{"compound": "Ba₃Pt₈Ga", "space_group": "R3m", "method": "r²SCAN", "orbital-resolved DOS at EF for Ba 5d (eV⁻¹ per Ba atom)": 0.11, "orbital-resolved DOS at EF for Pt 5d (eV⁻¹ per Pt atom)": 0.34, "orbital-resolved DOS at EF for Ga 4s (eV⁻¹ per Ga atom)": 0.009, "orbital-resolved DOS at EF for Ga 4p (eV⁻¹ per Ga atom)": 0.23}
{"compound": "HfNbSn", "space_group": "I4mm", "method": "r²SCAN", "reflectivity at 450 nm [%]": 52, "reflectivity at 550 nm [%]": 51, "reflectivity at 633 nm [%]": 53, "reflectivity at 650 nm [%]": 54}
{"compound": "RbLaIn₂Cl₆", "space_group": "R3", "method": "r2SCAN+rVV10", "minimum lanthanum–chlorine bond distance d_min [angstrom]": 2.78, "minimum indium–chlorine bond distance d_min [angstrom]": 2.94, "minimum rubidium–chlorine bond distance d_min [angstrom]": 3.16}
{"compound": "TaRhPt₂", "space_group": "Amm2", "method": "r²SCAN", "elastic stiffness constant C11 [GPa]": 489, "elastic stiffness constant C12 [GPa]": 202, "elastic stiffness constant C13 [GPa]": 201, "elastic stiffness constant C22 [GPa]": 455, "elastic stiffness constant C23 [GPa]": 192, "elastic stiffness constant C33 [GPa]": 458}